Calculated properties

Compound; Symmetry; System; Method; Result
TiHfCN; Pmm2; -; HSEsol; mean density of states in a window of roughly ±0.4 eV centred on EF 0.208 states/eV per atom
LaYPd5Ga2; P4/mmm; cadmium-for-gallium substitution, 1 in 8; optB88-vdW; mean density of states in a window of roughly ±0.4 eV centred on EF 0.520 states/eV per atom
TiTa; P4/mmm; -; HISS; mean density of states in a window of roughly ±0.4 eV centred on EF 1.305 states/eV per atom
Ti2VPd9; P4/mmm; neutral antisite vanadium on the titanium sublattice, 48-atom cell; r²SCAN; "mean density of states in a window of roughly ±0.4 eV centred on EF 0.469 states/eV per atom; spin polarization around the Fermi energy 44.79 %; net spin magnetisation per cell 8.069 μ_B; highest spin magnetic moment among all atomic sites 1.933 μ_B"
CaPd4Al6; P-6m2; platinum-for-palladium substitution (9-fold site), 1 in 12; M06-SX; mean density of states in a window of roughly ±0.4 eV centred on EF 0.249 states/eV per atom
Ti3CuAl2; P2/m; nickel-for-copper substitution, 1 in 4; vdW-DF3-opt2; mean density of states in a window of roughly ±0.4 eV centred on EF 0.992 states/eV per atom
Ag2GeTe3; Cm; neutral Ag-on-Ge antisite, 30-atom cell; HSE06; mean density of states in a window of roughly ±0.4 eV centred on EF 0.296 states/eV per atom
RuTlOCl4; -; selenium-for-chlorine substitution in a sheet, 1 in 16; HISS; mean density of states in a window of roughly ±0.4 eV centred on EF 0.189 states/eV per atom
Sr6TaO8; Fm-3m; sodium-for-strontium substitution, 1 in 12; PBEsol; mean density of states in a window of roughly ±0.4 eV centred on EF 0.229 states/eV per atom
L12 TaRh3; Pm-3m; Mn substituting for Rh, 1 in 24; r²SCAN+rVV10; "mean density of states in a window of roughly ±0.4 eV centred on EF 0.542 states/eV per atom; spin polarization around the Fermi energy 5.54 %; net spin magnetisation per cell 3.117 μ_B; highest spin magnetic moment among all atomic sites 3.637 μ_B"
Ru5Rh4Pt; Pm; neutral ruthenium vacancy (site 3 of 5), 40-atom cell; HSE06; mean density of states in a window of roughly ±0.4 eV centred on EF 0.893 states/eV per atom
YScAsTe; Cm; -; HSE06; "mean density of states in a window of roughly ±0.4 eV centred on EF 0.353 states/eV per atom; formation energy referenced to the R-3m phases of Sc2AsTe and Y2AsTe 16.15 meV/atom"